Q: What does r2SCAN with a full core hole give for an O atom (neighbours Ga at 1.87 Å (which has 4 O), In at 2.09 Å (5 O), In at 2.21 Å (5 O), In at 2.54 Å (4 O); 2.4 Å from the defect) at an O vacancy (charge 0; the missing O was bonded to 2 In and 1 Ga; nearest metals Ga at 1.9 Å, In at 1.9 Å, In at 2.4 Å, Zn at 3.3 Å and Zn at 3.4 Å) in amorphous InGaZnO4 of low density (4.75 g/cm³) (1 eV broadening, energy scale calibrated to ZnO's measured peak) (remark: not checked against measurements; a learned potential made the glass; the structure isn't a minimum in HSE06)?
A: The O K-edge absorption intensity at the top of peak 1 of 3 (as a cross section) is 1.04 Mb, the peak absorption cross section at the oxygen K edge (2nd peak out of 3) is 0.71 Mb and the σ<sub>peak</sub> (O K-edge XAS, peak 3 of 3) is 0.52 Mb.